First-principles data

formula	system	functional	bond angle ∠(O–Zr–O) [°]
gaseous Zr(NMe2)2(OH)2	name: bis(dimethylamido)dihydroxozirconium	ωB97X-D3(BJ)	113
gaseous ZrCl2(OMe)2⁻	doublet, anion of: dichlorodimethoxozirconium	ωB97X-D3(BJ)	146